Computed values

Formula & Case & Method & Remark & sum of the atomic-sphere magnetic moments of the departing fragment at 142.19 fs [μB] & sum of the atomic-sphere magnetic moments of the departing fragment at 166.19 fs [μB] & sum of the atomic-sphere magnetic moments of the departing fragment at 190.19 fs [μB] & sum of the atomic-sphere magnetic moments of the departing fragment at 214.19 fs [μB] & sum of the atomic-sphere magnetic moments of the departing fragment at 241.14 fs [μB] \\
\hline
initially clean amorphous HfO$_2$ in which O is replaced by 2 F, 7.5 per square nanometre & recoil ejection of HfF from the surface, simulated at 0 K in a 1.19 nm² cell, one trajectory: HfF (1 Hf-O and 5 Hf-F bonds to the surface, Hf 2.21 Å below the highest atom) kicked as a whole along the outward normal with 15.19 eV, the departing fragment being the kicked atoms plus any ligands held on them, less any that have broken away & r2SCAN molecular dynamics & may be off, as the trajectory didn't conserve energy well; a learned potential made the glass & 0.00 & 0.00 & 0.00 & 0.00 & 0.00 \\